Crystal, Case, Method, Remark, C_Q (e²qQ/h) of ⁶⁷Zn [MHz]
low-density amorphous structure of InGaZnO₄ at 5.53 grams per cubic centimetre, "Zn atom (bonded to 4 O at 1.93 to 2.08 Å), non-defective cell, melt-quench realization 6", LAK on r²SCAN geometries, "such values missed their lab check; a learned potential made the glass; the sign means little, as η is near 1", 21.6